| Formula | Case | Theory | Remark | Result |
|---|---|---|---|---|
| gas-phase DEA channel HfF3(NH3) + e⁻ → HfF3⁻ + NH3 | - | PBE0-D3(BJ)//ωB97X-D3(BJ) | not checked against measurements | thermochemical threshold energy at 0 K -0.24 eV |
| single Cr atom on Se-deficient freestanding monolayer 1T-HfSe2, with a closest pair of Se atoms removed from the top and bottom surfaces | - | HSE06+rVV10 on r2SCAN+rVV10 geometries | not checked against measurements; the empty opening is metastable; assumes that the spin changes freely | barrier to pass through the sheet from where it lands 1.13 eV |
| a-HfO2 (6.7 OH/nm²) | HfCl4 adsorbed on a full inhibitor layer of benzenethiol (bound by PhSH + OH* → C6H5S* + H2O; 4.2 per nm²), less one molecule per cell,, at a gas pressure of 10 Pa, in a 1.19 nm² simulation cell | transition-state theory on rev-vdW-DF2//r2SCAN+rVV10 | not checked against measurements; one patch of a glass that a learned potential made; with estimated vibrations | log10 of the equilibrium fractional coverage by the intact molecule, ignoring reactions (250 °C) -6.0 |
| cyclo[CH2CH2CH2CH2CH2] adsorbed on Al/Sc-terminated Al3Sc(111) | - | rev-vdW-DF2 | - | shortest bond from adsorbate C to surface Sc 2.81 Å; longest C-C bond length within the adsorbate 1.55 Å |
| uncharged aqueous species [Sn(C3H2O4)(OH)2(H2O)2] | octahedral, singlet, ligand bound by 2 carboxyl O; ligand, in any protonation state: malonate | B3LYP-D4/C-PCM with no outer waters | - | O-H bond length of the most positive H 0.975 Å; zero-point energy 342.7 kJ/mol; coordination number of Sn 6 |
| a-Al2O3 (7.2 OH/nm²) | reaction O-H* + SiMe2(tBu)(NMe2) → O-SiMe2(tBu)* + HNMe2 (SiMe2(tBu)(NMe2) = (tert-butyl)(dimethylamino)dimethylsilane), at a gas pressure of 10 Pa, in a 1.11 nm² simulation cell | transition-state theory on optB88-vdW//r2SCAN+rVV10 | r2SCAN+rVV10 missed its lab check on sticking probabilities; one patch of a glass that a learned potential made; the saddle may be that of another motion; the slab has a lower form | log10 of the net rate per site in s⁻¹, ignoring competing reactions (150 °C) -5.5; log10 of the net rate per site in s⁻¹, ignoring competing reactions (250 °C) -5.2; log10 of the net rate per site in s⁻¹, ignoring competing reactions (350 °C) -5.0; log10 of the net rate per site in s⁻¹, ignoring competing reactions (450 °C) -4.8 |
| bare W(110) | surface W atom (bonded to 10 W, and to 2 C of the adsorbate; 0.1 Å above the adsorbate-free surface's top heavy atom; one of 3 alike) beside intact adsorbed thiophene, coverage 0.88 per nm² | r2SCAN+rVV10 | at best metastable, as a reacted form is lower | shortest bond length W-W 2.73 Å; longest bond length W-W 3.31 Å; shortest bond length W-C (to the adsorbate) 2.16 Å; longest bond length W-C (to the adsorbate) 2.50 Å |
| AlMe2Cl adsorbed on amorphous SiO2 with 4.1 F per nm² | molecular adsorbate, areal density 0.69 nm⁻² | CCSD(T)-corrected RPA+rSE//r2SCAN+rVV10 | not checked against measurements; one small patch, and a learned potential made the glass; counts from the monomer, though the vapour can be largely dimers; the surface is metastable, as it has a lower form; at best metastable, as a reacted form is lower in r2SCAN+rVV10 | adsorption energy (negative if bound) -0.60 eV |